Calculated properties

| Formula | System | Functional | Remark | Activation energy [eV] |
|---|---|---|---|---|
| bare Ta(110) | reaction Cl* + SiH3* → SiH3Cl (ligand's removal by a reducing agent's fragment; following SiH3Cl → SiH3* + Cl*; the grafted Si is bonded to four Ta of the surface), 1.23 nm² cell | rev-vdW-DF2//r2SCAN+rVV10 | not checked against measurements; no saddle was found | 3.52 |